[perturbation theory (r2SCAN)] PtSnTe (#198): ε_∞ used in AMSET = 28.8
[perturbation theory (r2SCAN)] Cu2MgSnTe4 (I-42m): ε_∞ used in AMSET = 11.9
[perturbation theory (r2SCAN)] AgMg2InSe4 (#31), temperature: 600, bands: hse06, carriers: electrons, doping: 19: ε_∞ used in AMSET = 5.5
[perturbation theory (r2SCAN)] HgCd2S3 (#9): ε_∞ used in AMSET = 6.5
[perturbation theory (r2SCAN)] beta-GaO(OH): ε_∞ used in AMSET = 3.6
[perturbation theory (r2SCAN)] CaIn2N2 (#166): ε_∞ used in AMSET = 8.3
[perturbation theory (r2SCAN)] CdGeO3 (#15): ε_∞ used in AMSET = 3.7
[perturbation theory (r2SCAN)] AgIn5Te8 (P-42m): ε_∞ used in AMSET = 9.4
[perturbation theory (r2SCAN)] ordered InSb0.5P0.5 (#122): ε_∞ used in AMSET = 12.4
[perturbation theory (r2SCAN)] brownmillerite Ba2In2O5: ε_∞ used in AMSET = 4.2
[perturbation theory (r2SCAN)] Zn8TeSe7 (F-43m): ε_∞ used in AMSET = 6.6
[perturbation theory (r2SCAN)] ordered GeTe0.75Se0.25 (#160): ε_∞ used in AMSET = 36.1
[perturbation theory (r2SCAN)] Sb2S3 (#62): ε_∞ used in AMSET = 11.2
[perturbation theory (r2SCAN)] LuAgSe2 (P212121): ε_∞ used in AMSET = 7.7
[perturbation theory (r2SCAN)] LaVO4 (#14), temperature: 900, bands: hse06, carriers: electrons, doping: 19: ε_∞ used in AMSET = 4.2
[perturbation theory (r2SCAN)] cubic antiperovskite Ca3BiN: ε_∞ used in AMSET = 9.7
[perturbation theory (r2SCAN)] Sr3Al2P4 (#15): ε_∞ used in AMSET = 7.3
[perturbation theory (r2SCAN)] CIPS (CuInP2S6) (Cc): ε_∞ used in AMSET = 6.4
[perturbation theory (r2SCAN)] Zr3Ni3Sb4 (#220): ε_∞ used in AMSET = 30.3
[perturbation theory (r2SCAN)] chalcopyrite ZnGeAs2 (I-42d): ε_∞ used in AMSET = 13.5
[perturbation theory (r2SCAN)] Na3Sb (#194): ε_∞ used in AMSET = 7.1
[perturbation theory (r2SCAN)] Sc3InS6 (#15), temperature: 600, bands: hse06, carriers: holes, doping: 19: ε_∞ used in AMSET = 7.1
[perturbation theory (r2SCAN)] Al2SnTe (#122): ε_∞ used in AMSET = 11.4
[perturbation theory (r2SCAN)] IrTe6I3 (#167), temperature: 600, bands: hse06, carriers: holes, doping: 19: ε_∞ used in AMSET = 12.3
[perturbation theory (r2SCAN)] Y2TeS2 (Immm): ε_∞ used in AMSET = 6.2
[perturbation theory (r2SCAN)] CdBe2Se3 (#9): ε_∞ used in AMSET = 6.0
[perturbation theory (r2SCAN)] ordered Mg0.25Cd0.25Zn0.5O (#121): ε_∞ used in AMSET = 4.2
[perturbation theory (r2SCAN)] Zn2SiSe4 (#121): ε_∞ used in AMSET = 6.2
[perturbation theory (r2SCAN)] MgAl2GeN4 (I-42m): ε_∞ used in AMSET = 4.5
[perturbation theory (r2SCAN)] Sr3AsP2 (P-62m): ε_∞ used in AMSET = 6.8
[perturbation theory (r2SCAN)] Ag2ZnSiTe4 (#82): ε_∞ used in AMSET = 9.2
[perturbation theory (r2SCAN)] MgCdSn2As4 (I-4): ε_∞ used in AMSET = 11.5